DFT results

| Compound | Case | Functional | Remark | Ionization rate constant Kiz for Maxwellian electrons at Te = 2 eV [m³/s] | Ionization rate constant Kiz for Maxwellian electrons at Te = 3 eV [m³/s] | Ionization rate constant Kiz for Maxwellian electrons at Te = 5 eV [m³/s] | Ionization rate constant Kiz for Maxwellian electrons at Te = 10 eV [m³/s] |
|---|---|---|---|---|---|---|---|
| gaseous TiCl(NMe2) | name: chloro(dimethylamido)titanium | binary-encounter-Bethe (BEB) theory on Hartree-Fock orbitals with an ωB97M-V threshold | not checked against measurements; Hartree-Fock's electronic state may differ from DFT's | 6.2e-16 | 3.9e-15 | 2.2e-14 | 1.1e-13 |
| gaseous ZrF(OH) | name: fluoro(hydroxo)zirconium | binary-encounter-Bethe (BEB) theory on Hartree-Fock orbitals with an ωB97M-V threshold | not checked against measurements; its ionization threshold is unsure; Hartree-Fock's electronic state may differ from DFT's; a ground state's spin is unsure | 9.6e-16 | 4.2e-15 | 1.7e-14 | 6.3e-14 |
| gaseous NiCl2 | name: nickel dichloride | binary-encounter-Bethe (BEB) theory on Hartree-Fock orbitals with an ωB97M-V threshold | not checked against measurements; Hartree-Fock's electronic state may differ from DFT's | 1.3e-16 | 1.4e-15 | 1.1e-14 | 5.9e-14 |
| gaseous Si(vinyl)F2 | name: difluoro(vinyl)silicon | binary-encounter-Bethe (BEB) theory on Hartree-Fock orbitals with an ωB97M-V threshold | not checked against measurements | 2.3e-16 | 1.6e-15 | 9.9e-15 | 5.3e-14 |
| gaseous RuO | name: ruthenium monoxide | binary-encounter-Bethe (BEB) theory on Hartree-Fock orbitals with an ωB97M-V threshold | not checked against measurements; Hartree-Fock's electronic state may differ from DFT's | 2.8e-16 | 2e-15 | 1.1e-14 | 5.2e-14 |
| gaseous Mo(C6H6) | name: (benzene)molybdenum | binary-encounter-Bethe (BEB) theory on Hartree-Fock orbitals with an ωB97M-V threshold | not checked against measurements; Hartree-Fock's electronic state may differ from DFT's | 4.2e-15 | 1.7e-14 | 6.2e-14 | 2.1e-13 |
| gaseous GeCl3 | name: trichlorogermyl radical | binary-encounter-Bethe (BEB) theory on Hartree-Fock orbitals with an ωB97M-V threshold | not checked against measurements | 2e-16 | 1.9e-15 | 1.5e-14 | 8.1e-14 |
| gaseous ScCl2Br | name: bromodichloroscandium | binary-encounter-Bethe (BEB) theory on Hartree-Fock orbitals with an ωB97M-V threshold | not checked against measurements; Hartree-Fock's electronic state may differ from DFT's | 2.4e-16 | 2.4e-15 | 1.8e-14 | 9.5e-14 |
| gaseous Mo(NtBu)Me | name: (tert-butylimido)(methyl)molybdenum | binary-encounter-Bethe (BEB) theory on Hartree-Fock orbitals with an ωB97M-V threshold | not checked against measurements; Hartree-Fock's electronic state may differ from DFT's | 8.2e-16 | 5.2e-15 | 3e-14 | 1.5e-13 |
| gaseous OAc | name: the neutral radical of the acetato ligand | binary-encounter-Bethe (BEB) theory on Hartree-Fock orbitals with an ωB97M-V threshold | not checked against measurements | 4.5e-17 | 5.2e-16 | 4.7e-15 | 3.2e-14 |
| gaseous W(tBu)Cl5 | name: (tert-butyl)pentachlorotungsten | binary-encounter-Bethe (BEB) theory on Hartree-Fock orbitals with an ωB97M-V threshold | not checked against measurements; Hartree-Fock's electronic state may differ from DFT's | 4.5e-16 | 4.4e-15 | 3.3e-14 | 1.9e-13 |
| gaseous MoFCl | name: chlorofluoromolybdenum | binary-encounter-Bethe (BEB) theory on Hartree-Fock orbitals with an ωB97M-V threshold | not checked against measurements; Hartree-Fock's electronic state may differ from DFT's | 2.2e-16 | 1.8e-15 | 1.2e-14 | 6e-14 |
| gaseous ZnFI | name: fluoroiodozinc | binary-encounter-Bethe (BEB) theory on Hartree-Fock orbitals with an ωB97M-V threshold | not checked against measurements | 3.2e-16 | 2.5e-15 | 1.4e-14 | 6.6e-14 |
| gaseous Ti(allyl)Cl3 | name: (allyl)trichlorotitanium | binary-encounter-Bethe (BEB) theory on Hartree-Fock orbitals with an ωB97M-V threshold | not checked against measurements; Hartree-Fock's electronic state may differ from DFT's | 3.5e-16 | 3.2e-15 | 2.3e-14 | 1.3e-13 |
| gaseous ReS | name: rhenium monosulfide | binary-encounter-Bethe (BEB) theory on Hartree-Fock orbitals with an ωB97M-V threshold | not checked against measurements; Hartree-Fock's electronic state may differ from DFT's; a ground state's spin is unsure | 8.2e-16 | 4.8e-15 | 2.3e-14 | 9.3e-14 |
| gaseous Ti(NH2)(NMe2)2 | name: amidobis(dimethylamido)titanium | binary-encounter-Bethe (BEB) theory on Hartree-Fock orbitals with an ωB97M-V threshold | not checked against measurements; Hartree-Fock's electronic state may differ from DFT's | 1.2e-15 | 6.4e-15 | 3.3e-14 | 1.6e-13 |
| gaseous MoO2Cl(NH2) | name: amidochlorodioxomolybdenum | binary-encounter-Bethe (BEB) theory on Hartree-Fock orbitals with an ωB97M-V threshold | not checked against measurements; Hartree-Fock's electronic state may differ from DFT's | 1.1e-16 | 1.2e-15 | 1e-14 | 6.4e-14 |
| gaseous Co(C2H4) | name: (ethylene)cobalt | binary-encounter-Bethe (BEB) theory on Hartree-Fock orbitals with an ωB97M-V threshold | not checked against measurements; its ionization threshold is unsure; Hartree-Fock's electronic state may differ from DFT's; a ground state's spin is unsure; spin-contaminated | 1.8e-15 | 6.9e-15 | 2.5e-14 | 8.5e-14 |
| gaseous WOCl4(OMe2) | name: tetrachloro(dimethyl ether)oxotungsten | binary-encounter-Bethe (BEB) theory on Hartree-Fock orbitals with an ωB97M-V threshold | not checked against measurements; Hartree-Fock's electronic state may differ from DFT's | 2.6e-16 | 2.9e-15 | 2.3e-14 | 1.4e-13 |
| gaseous Al(iBu)2 | name: diisobutylaluminium | binary-encounter-Bethe (BEB) theory on Hartree-Fock orbitals with an ωB97M-V threshold | not checked against measurements | 1.3e-15 | 7.1e-15 | 3.8e-14 | 1.8e-13 |
| gaseous FeCp(SiH3)(CO) | name: carbonyl(cyclopentadienyl)(silyl)iron | binary-encounter-Bethe (BEB) theory on Hartree-Fock orbitals with an ωB97M-V threshold | not checked against measurements; Hartree-Fock's electronic state may differ from DFT's | 8.4e-16 | 5.2e-15 | 2.9e-14 | 1.4e-13 |
| gaseous VMe | name: methylvanadium | binary-encounter-Bethe (BEB) theory on Hartree-Fock orbitals with an ωB97M-V threshold | not checked against measurements; Hartree-Fock's electronic state may differ from DFT's | 1e-15 | 4.7e-15 | 1.9e-14 | 7.2e-14 |
| gaseous RuClBr2 | name: dibromochlororuthenium | binary-encounter-Bethe (BEB) theory on Hartree-Fock orbitals with an ωB97M-V threshold | not checked against measurements; Hartree-Fock's electronic state may differ from DFT's | 3.2e-16 | 2.9e-15 | 2e-14 | 1.1e-13 |
| gaseous GeCl2(NMe2) | name: dichloro(dimethylamido)germanium | binary-encounter-Bethe (BEB) theory on Hartree-Fock orbitals with an ωB97M-V threshold | not checked against measurements; its ionization threshold is unsure | 4.1e-16 | 3.2e-15 | 2.1e-14 | 1.1e-13 |
| gaseous MgI(OH) | name: hydroxoiodomagnesium | binary-encounter-Bethe (BEB) theory on Hartree-Fock orbitals with an ωB97M-V threshold | not checked against measurements | 5.3e-16 | 3.8e-15 | 2.1e-14 | 8.8e-14 |
| gaseous InBr3(NHMe2) | name: tribromo(dimethylamine)indium | binary-encounter-Bethe (BEB) theory on Hartree-Fock orbitals with an ωB97M-V threshold | not checked against measurements | 7.2e-16 | 5.8e-15 | 3.6e-14 | 1.7e-13 |
| gaseous Hf(MeCp)Me(OMe) | name: methoxo(methyl)(methylcyclopentadienyl)hafnium | binary-encounter-Bethe (BEB) theory on Hartree-Fock orbitals with an ωB97M-V threshold | not checked against measurements; Hartree-Fock's electronic state may differ from DFT's | 1.9e-15 | 9.2e-15 | 4.4e-14 | 1.9e-13 |
| gaseous AlEtCl | name: chloro(ethyl)aluminium | binary-encounter-Bethe (BEB) theory on Hartree-Fock orbitals with an ωB97M-V threshold | not checked against measurements | 6e-16 | 3.6e-15 | 2e-14 | 9.3e-14 |
| gaseous RhF4 | name: rhodium tetrafluoride | binary-encounter-Bethe (BEB) theory on Hartree-Fock orbitals with an ωB97M-V threshold | not checked against measurements; Hartree-Fock's electronic state may differ from DFT's | 9.1e-18 | 1.8e-16 | 2.5e-15 | 2.4e-14 |
| gaseous AsH2(NHtBu) | name: (tert-butylamino)arsine | binary-encounter-Bethe (BEB) theory on Hartree-Fock orbitals with an ωB97M-V threshold | not checked against measurements | 5.3e-16 | 3.9e-15 | 2.4e-14 | 1.2e-13 |
| gaseous PFCl2 | name: dichlorofluorophosphine | binary-encounter-Bethe (BEB) theory on Hartree-Fock orbitals with an ωB97M-V threshold | not checked against measurements | 1.3e-16 | 1.3e-15 | 1e-14 | 5.9e-14 |
| gaseous PbF2 | name: lead difluoride | binary-encounter-Bethe (BEB) theory on Hartree-Fock orbitals with an ωB97M-V threshold | not checked against measurements; too low, as an outer core shell is left out | 4.4e-17 | 5.1e-16 | 4.4e-15 | 2.8e-14 |